Simulation summary

am-InGaZnO4, Zn atom (bonded to 4 O; 3.38 Å from the defect) at interstitial H (charge -1; as a hydroxyl; nearest metals In at 2.5 Å, In at 2.5 Å, In at 2.6 Å, Zn at 2.9 Å and Ga at 3.1 Å)
functional: r2SCAN meta-GGA
remark: not checked against measurements; a learned potential made the glass; metals trap two of the electrons, and in HSE06 such forms are almost never as stable as charge +1; includes a lasting rearrangement of the glass; without the cell's charged background, about 0.2 eV higher per unit of positive charge; with the core hole its sign may differ
Zn 1s XPS binding energy shift (initial-state approximation) referenced to the mean of all Zn sites in the defect-free film: 0.03 eV
initial-state Zn 1s core-level binding energy shift relative to the same atom in the defect-free structure: 0.13 eV